| crystal | space group | case | functional | remark | result |
|---|---|---|---|---|---|
| Mn6CoNi3 | P4mm | - | MEAM (force field) | without LO-TO splitting | highest optical phonon frequency at Γ 266 cm⁻¹ |
| Cs3PoF | Pm-3m | - | DFT-r2SCAN | - | mh* (harmonic average over directions) 0.573 m₀; shear modulus (VRH average) 10.04 GPa; isotropic Young's modulus in the Voigt–Reuss–Hill (VRH) scheme 25.18 GPa; C11 33.02 GPa; C12 9.04 GPa |
| AgIn3Sb3 | I4mm | - | mBEEF | - | D(E) averaged from about 0.2 eV below to about 0.2 eV above EF 0.475 states/eV per atom |
| C6H14P4O4Te2 | P-1 | +2.4% (001) biaxial strain | rVV10 | - | maximum distance from Te to its first-shell neighbors 2.050 Å; out-of-plane strain ε⊥ for the (001) orientation -1.536 % |
| Ba3Tl2P4 | C2/c | - | DFT-PBEsol | - | volume 30 Å³ per atom |
| Au2ClF3 | C2 | - | r²SCAN+D3(BJ) | - | shortest F nearest-neighbour distance 2.074 Å; maximum distance from F to its first-shell neighbors 2.153 Å |
| CrZrN2 | C2/m | moments aligned ↑↑↓ | DFT-PBEsol | - | D(E) averaged from about 0.4 eV below to about 0.4 eV above EF 0.473 states/eV per atom; spin polarisation near the Fermi level 1.82 %; max. atomic spin moment ms 2.153 Bohr magnetons; magnetic energy difference ΔE vs. the FM-start calculation 119.1 meV per Cr atom |
| Co2NbGe2 | I4/mmm | - | PET-OMat-S (machine-learned potential) | - | C44 51.93 GPa; Poisson's ratio νH in the Hill approximation 0.341; polycrystalline longitudinal elastic wave velocity vl 5.494 km/s; polycrystalline transverse sound velocity 2.699 km/s; Debye characteristic temperature from elastic data 373.6 K |
| CuC2N3 (copper(I) dicyanamide) | Pnma | - | DFT-PBEsol | - | formation energy from the elements 0.3 eV/atom |
| TaBAsO | P4/nmm | constrained to the VBAsO lattice | DFT-r2SCAN | - | average nearest-neighbor distance 2.337 Å; ⟨dNN⟩ (Ta site, 4-fold coordination) 2.176 Å |
| Co2Pd2Ni3 | Cm | under +4.5% shear between [010] and [100] | DFT-r2SCAN | - | D(E) averaged from about 0.2 eV below to about 0.2 eV above EF 0.879 states/eV per atom; spin polarisation near the Fermi level -72.80 %; max. atomic spin moment ms 2.069 Bohr magnetons |
| Nb2Ta3Mo4 | P-3m1 | - | optB86b-vdW | - | D(E) averaged from about 0.2 eV below to about 0.2 eV above EF 0.723 states/eV per atom |
| TiCuB | Cmcm | - | DFT-PBEsol | - | D(E) averaged from about 0.2 eV below to about 0.2 eV above EF 0.363 states/eV per atom; ΔE relative to P-3m1 -173.7 meV/atom |
| Na5CuAs2 | R-3m | - | DFT-HSE06 | - | formation energy from the elements -0.4 eV/atom |
| F (fluorine) | Cmce | - | r²SCAN+D3(BJ) | doubtful | effective mass of electrons 2.85 m₀ |
| TiAl3N4 | Pm-3m | - | DFT-PBEsol | - | D(E) averaged from about 0.2 eV below to about 0.2 eV above EF 0.168 states/eV per atom |